DFT results

Within PBE+D2, CoCl₂ [#12] (remark: not the ground state) is found to have a total magnetic moment per atom of 0.00 Bohr magnetons per atom.
Within HSE03, KTiOSe [Pmm2] (+1.5% biaxial strain in the (100) plane) is found to have a total magnetic moment per atom of 0.25 Bohr magnetons per atom.
Within DFT (PBEsol), Al₆CoPt₅ [#65] is found to have a total magnetic moment per atom of 0.06 Bohr magnetons per atom.
Within DFT (r2SCAN), LaMnBiO [P4/nmm] (at 4 GPa) is found to have a total magnetic moment per atom of 0.00 Bohr magnetons per atom.
Within DFT (PBEsol), Co₃Ti₃Ge₂Si [#189] (biaxially strained by -1% in the (0001) plane) is found to have a total magnetic moment per atom of 0.00 Bohr magnetons per atom.
Within DFT-LDA, Ge₂VSbSe₅ [#156] is found to have a total magnetic moment per atom of 0.22 Bohr magnetons per atom.
Within DFT-LDA, VTiO₄ [#119] (biaxially strained by -1.5% in the (001) plane) is found to have a total magnetic moment per atom of 0.14 Bohr magnetons per atom.
Co₂Rh [#164] (biaxially strained by +2% in the (0001) plane) was studied in WC, where its total magnetic moment per atom equals 1.14 Bohr magnetons per atom.
TiMo₂HfO₈ [#10] (uniaxially strained by +1% along [001]) was studied in DFT (r2SCAN), where its total magnetic moment per atom equals 0.33 Bohr magnetons per atom.
TiBrCl [Fddd] was studied in DFT-LDA, where its total magnetic moment per atom equals 0.67 Bohr magnetons per atom.
Within PBE+SOC, FePt [#221] (remark: not the ground state) is found to have a total magnetic moment per atom of 1.70 Bohr magnetons per atom. In the lab, FePt (L1_0, P4/mmm) shows a saturation moment per atom of 1.7 μB (approximate value, magnetometry).
NiO [#166] (+2% axial strain along [112̄0] at fixed cross-section) was studied in DFT (PBEsol), where its total magnetic moment per atom equals 0.00 Bohr magnetons per atom.
Fe₁₇Sc₂C₃ [#166] (uniaxially strained by +2.4% along [0001]) was studied in revPBE, where its total magnetic moment per atom equals 1.40 Bohr magnetons per atom.
A sheet of Cr3CoS4Br4 (+2.4% uniaxial strain along a shortest lattice vector) was studied in hybrid DFT (HSE06), where its total magnetic moment per atom equals 0.75 Bohr magnetons per atom.
Within DFT (r2SCAN), L10 NiPt [P4/mmm] (spins alternating (001) planes) is found to have a total magnetic moment per atom of 0.00 Bohr magnetons per atom. In the lab, NiPt (disordered, Fm-3m) shows a saturation moment per atom of 0.25 μB (disordered, vibrating sample magnetometer).
Within PBE+U, Ti3VO8 [Cm] (-1.5% biaxial strain in the (001) plane) is found to have a total magnetic moment per atom of 0.08 Bohr magnetons per atom.
NbGdO₄ [#141] was studied in DFT (r2SCAN), where its total magnetic moment per atom equals 1.17 Bohr magnetons per atom.
Within DFT (PBEsol), Co₂Fe₂Mn [#69] (ε_biax = -3% in the (001) plane, all other strains zero) is found to have a total magnetic moment per atom of 1.69 Bohr magnetons per atom.
Sn₂Fe₃La [#191] was studied in WC, where its total magnetic moment per atom equals 1.04 Bohr magnetons per atom.
Within DFT (PBEsol), a 2D slab of CoBr₂ (constrained to the CoCl₂ lattice) is found to have a total magnetic moment per atom of 0.96 Bohr magnetons per atom.
Within PW91, Ni₄Pt [#166] is found to have a total magnetic moment per atom of 0.59 Bohr magnetons per atom.
Within DFT (PBEsol), Co₂Fe₃ [#69] (ε_biax = +2% in the (100) plane, all other strains zero) is found to have a total magnetic moment per atom of 2.18 Bohr magnetons per atom.
MnK₂Se₂O₇ [#113] was studied in PBE+U, where its total magnetic moment per atom equals 0.00 Bohr magnetons per atom.
Mn₂Na₂K₄O₇ [#14] was studied in PBE+U, where its total magnetic moment per atom equals 0.00 Bohr magnetons per atom.
SrCaCr2O4 [I4/mmm] was studied in DFT (PBE) (remark: not the ground state), where its total magnetic moment per atom equals 0.75 Bohr magnetons per atom.
Within PBE+U, Ni₃Cr₄LiO₁₂ [#204] is found to have a total magnetic moment per atom of 0.65 Bohr magnetons per atom.
Within DFT (PBEsol), RuV₂TiO₆ [#146] (ε_biax = +1% in the (0001) plane, all other strains zero) is found to have a total magnetic moment per atom of 0.40 Bohr magnetons per atom.
SrMnO3 [C2221] (+1.5% biaxial strain in the (001) plane) was studied in DFT (PBE) (remark: not the ground state), where its total magnetic moment per atom equals 0.60 Bohr magnetons per atom.
Within DFT (PBEsol), CrGa4 [C2/m] (+2% biaxial strain in the (001) plane, other dimensions held) is found to have a total magnetic moment per atom of 0.00 Bohr magnetons per atom.
Within DFT (PBEsol), CuCoMn₂Sb₂ [#115] (biaxially strained by +1.5% in the (100) plane) is found to have a total magnetic moment per atom of 1.33 Bohr magnetons per atom.
Cu₃NbLi₄O₈ [#12] was studied in DFT (PBEsol), where its total magnetic moment per atom equals 0.19 Bohr magnetons per atom.
Within PBE+U, Ni₃CoLa₈O₁₇ [#5] is found to have a total magnetic moment per atom of 0.17 Bohr magnetons per atom.